In₄Bi in P3̄m1
functional: HISS
computed bandgap energy: 0.00 eV